DFT results

Compound & Symmetry & Functional & Calculated absorption edge offset above E$_g$ [eV] & Direct absorption onset at α = 10 μm⁻¹ [eV] & Direct contribution to the absorption coefficient at 589 nm [per μm] & Limiting efficiency of a 0.5-micrometre-thick solar cell based on the direct absorption spectrum [%] \\
\hline
ternary skutterudite Rh$_2$Ge$_3$Se$_3$ & R$\bar{3}$, #148 & r2SCAN shifted to the HSE06 gap & 0.10 & 2.08 & 11 & 28.3 \\